Calculated properties

compound & symmetry & system & theory & remark & smallest-magnitude principal value of the ⁷³Ge hyperfine tensor [MHz] & ⁷³Ge hyperfine principal value A2 (ordered by magnitude) [MHz] & largest-magnitude principal value of the ⁷³Ge hyperfine tensor [MHz] \\
\hline
diamond-cubic Ge & - & substitutional Ta impurity (TaGe), at the measured lattice, charge -1, spin 1, about Td symmetry, nucleus: Ge with 3 Ge at 2.44 Å and 1 Ta at 2.52 Å, 2.52 Å from the atom with the most spin, mean of 4 alike & HSE & the isotropic part lacks core polarization & 15.7 & 15.7 & 16.7 \\
zinc-blende SiGe & F-43m & Sn on Ge's site next to a vacancy of Si, an ordered alloy, charge +1, spin 1/2, about Cs symmetry, nucleus: Ge with 3 Si at 2.40 to 2.44 Å, 3.86 Å from the atom with the most spin, mean of 2 alike & HSE & sensitive to the k-mesh; rough, as it's sensitive to the k-mesh; the isotropic part lacks core polarization & -18.4 & -18.8 & -30.7 \\